{"formula": "Rb2TaTe3", "sg": "P-1, #2", "xc": "r2SCAN+rVV10", "field gradient Vzz (Ta) [×10²¹ V/m²]": -23.4, "field gradient's asymmetry (Ta)": 0.57, "quadrupole coupling size (Ta) [MHz]": 1797, "highest NQR line (Ta) [MHz]": 372}